Formula  Space group  Case  Functional  Result
KCaI2Br  Cmcm  -  PBEsol  hole mass (harmonic mean over directions) 0.966 m_e; shear modulus (Hill average) 9.00 GPa; Young's modulus (Hill average) 23.10 GPa; highest zone-centre vibration of the computed cell 200.7 cm⁻¹; energy of mixing from KCaBr3 and KCaI3 in the Cmcm structure -4.033 meV/atom; Poisson's ratio (Hill average) 0.283
Mg6ZnS2Se5  R3m  -  PBEsol  elastic Debye temperature 265.1 K
CdRhPdZn  F-43m  -  r2SCAN  density of states within about 0.2 eV of the Fermi level 0.212 states/eV per atom; mean Fermi velocity 8.382 10⁵ m/s
Sn2PbSi  P-6m2  ε = -3% along [0001], all other strain components zero  HSE06  energy relative to the unstrained cell 9.792 meV/atom; uniaxial stress, positive in tension -3.302 GPa
Nb6PtAl  Pm-3  -  PBEsol  formation energy -0.3 eV/atom
Ta2WB6  R-3m  -  HSE06  calculated band gap 0.0 eV
HfRu2B2  I4/mmm  -  PBEsol  formation energy -0.5 eV/atom
Sc2Co3Ga  R-3m  -  optB88-vdW  density of states within about 0.2 eV of the Fermi level 1.172 states/eV per atom
In2Te2BrI  Cm  -  rVV10  formation energy -0.6 eV/atom
Zr2PtNiGe2  R3m  -  LDA  mean electron effective mass 1.37 m_e
Rb2ZrCl2Br4  C2/m  constrained to the Rb2TiCl2Br4 lattice  r2SCAN  mean distance to the nearest neighbour 2.741 Å; mean distance from the Zr site to its 6 nearest neighbours 2.571 Å
InGa2AlP4  P-4m2  under biaxial strain of +0.5% in the (001) plane  r2SCAN  strain normal to the (001) plane -0.483 %
PtGa  Pm-3m  -  r2SCAN  lattice constant a 3.097 Å; density 14.81 g/cm³; mean distance to the nearest neighbour 2.682 Å; mean distance from Ga to its 8 nearest neighbours 2.682 Å
Ti2NbSn  Cmcm  -  AM05  density of states within about 0.2 eV of the Fermi level 0.913 states/eV per atom
CdSiF6  R-3  under biaxial strain of -1% in the (10-10) plane  HSE06  lowest optical phonon at the zone centre (negative if imaginary) 91.74 cm⁻¹
LaZnAl2Ge  Fmm2  -  HISS  calculated band gap 0.0 eV
AlGaSe5  I-4  at 1 GPa  PBEsol  lowest optical phonon at the zone centre (negative if imaginary) 85.66 cm⁻¹; mean electronic relative permittivity 11.44; long-wavelength refractive index (mean over directions) 3.382; birefringence (extraordinary less ordinary index) -0.766
Y2Fe4SiGe3  Amm2  -  PBEsol  Poisson's ratio (Hill average) 0.313; longitudinal speed of sound in a polycrystal 5.677 km/s; transverse speed of sound in a polycrystal 2.963 km/s; elastic Debye temperature 398.3 K
BaLiP  P63/mmc  -  r2SCAN+rVV10  volume 25 Å³/atom
Ta5Nb3Au2  Amm2  -  r2SCAN  mean distance from Nb to its 14 nearest neighbours 3.041 Å
Hf2Ti2O  P4/mmm  +1% uniaxial strain along [110]  r2SCAN  lowest optical phonon at the zone centre (negative if imaginary) 133.4 cm⁻¹
YPd2CuGa2  P-3m1  -  HSE06  calculated band gap 0.0 eV
AgTaCl6  R-3  under biaxial strain of +1.5% in the (0001) plane  PET-OMAD-S+D3(BJ) (machine-learned potential)  energy relative to the unstrained cell 1.457 meV/atom; mean in-plane stress, positive in tension 0.646 GPa
Hf3BN2  Immm  under biaxial strain of -1.5% in the (001) plane  r2SCAN  volume 12 Å³/atom
Hf3FeRh2  P4/mmm  -  PBEsol  elastic constant C13 186.3 GPa; elastic constant C33 229.1 GPa; elastic constant C44 61.53 GPa; largest spin moment on one atom 0.549 μB; Poisson's ratio (Hill average) 0.393; longitudinal speed of sound in a polycrystal 4.217 km/s
Hf3Co3Ni3In2Ga  Imm2  -  WC  density of states within about 0.4 eV of the Fermi level 0.835 states/eV per atom; spin polarisation near the Fermi level -3.59 %; largest spin moment on one atom 0.262 μB
MoGe2  P6222  -  r2SCAN  highest zone-centre vibration of the computed cell 251.0 cm⁻¹
RuB  I41md  -  r2SCAN+D3(BJ)-ATM  volume 10 Å³/atom
InYScAl  F-43m  -  SevenNet-0 (machine-learned potential)  bulk modulus 71 GPa
CsLi2Bi  Pmmn  -  HSE06  formation energy -0.6 eV/atom
Co4Si  I4/m  -1% [001] uniaxial strain  PBEsol  lowest optical phonon at the zone centre (negative if imaginary) 193.2 cm⁻¹
MgSbO2F  P21/m  +1% [001] uniaxial strain  HSE06  calculated band gap 4.4 eV